Calculated properties

crystal	case	theory	remark	result
clean (110) facet of W	reaction Zr(NMe2)4 → C8H23N4Zr* + H* (by C-H scission; Zr(NMe2)4 = tetrakis(dimethylamido)zirconium), 1.13 nm² cell	rev-vdW-DF2//r2SCAN+rVV10	r2SCAN+rVV10 missed its lab check on barriers	activation barrier from the adsorbed state 0.37 eV; TS energy relative to separated reactants -3.21 eV
clean (-111)-oriented slab of monoclinic HfO2	etch step CF3I(g) → CF3 (on 1 Hf and 1 O) + I (on 2 Hf) (CF3I breaking its C-I bond), 1.31 nm² cell	RPBE//r2SCAN+rVV10	not checked against measurements	activation energy from the adsorbed state 1.78 eV; TS energy relative to separated reactants 2.10 eV; reverse barrier 3.39 eV; highest overall barrier between any state and a later state on the energy profile 2.10 eV
hydroxylated (101) surface of α-cristobalite SiO2, 4.9 OH nm⁻², all single silanols	reaction O-Hf(C5H5)2Cl* + H2O → O-Hf(C5H5)2(OH)* + HCl (co-reactant's ligand exchange; following O-H* + HfCp2Cl2 → O-Hf(C5H5)2Cl* + HCl; the grafted Hf is bonded to one O of the surface), 1.63 nm² cell	r2SCAN+rVV10	this method missed its lab check on barriers; a higher saddle may lie on the way	activation energy from the adsorbed state 1.12 eV; transition state energy with respect to the isolated reactants 0.41 eV; reverse reaction barrier measured from an intermediate 0.49 eV; overall reaction barrier, maximum energy rise from any state to a subsequent state, including product desorption 1.23 eV
otherwise adsorbate-free GaN(10-10) slab with an applied in-plane strain of −3.0%	reaction H* + H* → H2(g) (recombinative desorption) at two bonded surface atoms (Ga-H and N-H), 1.24 nm² cell	r2SCAN+rVV10	this method missed its lab check on barriers	E_a 2.58 eV; reverse barrier height with respect to the products in their adsorbed state 0.75 eV
H-terminated Si(001)-(2×1) apart from the reaction site, with one Sb atom in the nearest equivalent top-layer site not bonded to the reaction site	reaction Si2H6(g) → SiH3* + SiH3* (dissociative adsorption) at the two atoms of one dimer (bare Si and bare Si), no H on Sb, 2.36 nm² cell	HSE06-D3(BJ)//r2SCAN+rVV10	r2SCAN+rVV10 missed its lab check on barriers	activation energy from the adsorbed state 0.59 eV; transition state energy with respect to the isolated reactants -0.09 eV; reverse barrier 2.81 eV; energetic span δE, max(E_j − E_i) with state j after state i 0.59 eV
clean, fully strained Ge0.875Sn0.125(001)-2×1, lattice-matched in plane to Ge (strain −1.9%)	reaction GeH4(g) → GeH3* + H* (dissociative adsorption) at the two atoms of one dimer (bare Ge and bare Ge), 2.56 nm² cell	r2SCAN+rVV10	this method missed its lab check on barriers; one random arrangement of the alloy	activation energy from the adsorbed state 0.61 eV; transition state energy with respect to the isolated reactants 0.23 eV; reverse barrier 1.87 eV; energetic span δE, max(E_j − E_i) with state j after state i 0.61 eV
Ge(100)-(2×1), with one H on each dimer atom	reaction Ge-H* + GeCl4 → Ge-Cl* + GeHCl3, 1.28 nm² cell	optB88-vdW//r2SCAN+rVV10	r2SCAN+rVV10 missed its lab check on barriers	activation barrier from the adsorbed state 0.94 eV; TS energy relative to separated reactants 0.48 eV
hydroxylated monoclinic ZrO2(-111) with 4.5×10¹⁴ cm⁻² bridging OH groups	reaction O-H* + GaMe3 → O-GaMe2* + CH4 (first ligand exchange), 1.33 nm² cell	r2SCAN+rVV10	this method missed its lab check on barriers	activation energy from the adsorbed state 0.96 eV; transition state energy with respect to the isolated reactants -0.40 eV; reverse barrier height with respect to the products in their adsorbed state 0.92 eV
clean TiO2-terminated (001) surface of tetragonal SrTiO3	etch step *OH + *OH → *O + H2O(g) (H2O forming from OH and a neighbouring OH; once the site has reacted with 2 HBr), 1.21 nm² cell	ωB97M-V//r2SCAN+rVV10	not checked against measurements; the initial surface may have a lower form	E_a 1.09 eV; energy barrier of the back reaction from the adsorbed products 0.24 eV
native oxide of Co metal (wurtzite CoO(0001) model, 5.7 bridging OH groups per nm²)	reaction O-H* + Ru(dmbd)(CO)3 → O-Ru(CO)3(dmbd·H)* (Ru(dmbd)(CO)3 = tricarbonyl(2,3-dimethylbutadiene)ruthenium), 1.40 nm² cell	r2SCAN+rVV10	this method missed its lab check on barriers; a lower path may exist	activation barrier from the adsorbed state 1.68 eV; TS energy relative to separated reactants 0.89 eV
amorphous Si3N4 with 4.3 NH2 and 4.3 NH per nm²	reaction FC6H4NH2 → C6H5FN* + H* (by N-H scission, opening one of the surface's Si-N bonds), 1.16 nm² cell	ωB97M-V//r2SCAN+rVV10	r2SCAN+rVV10 missed its lab check on barriers; a lower path may exist; its edge-sharing tetrahedra may be unusually reactive; one patch of a glass that a learned potential made; the adsorbed and transition states count from slightly different forms of the surface; the slab has a lower form	activation barrier from the adsorbed state 1.68 eV
otherwise clean Si0.5Ge0.5(001)-2×1, strained to the lattice of Si (−2.0%)	reaction PH* → P* + H* (decomposition of an adsorbed fragment; the group's H moves to a surface Ge atom that is bonded to its site) bridging neighbouring atoms of two dimers in one row (Si and Si), 2.36 nm² cell	r2SCAN+rVV10	this method missed its lab check on barriers; one random arrangement of the alloy; the reference surface relaxed to a lower form	E_a 1.18 eV; reverse barrier 0.80 eV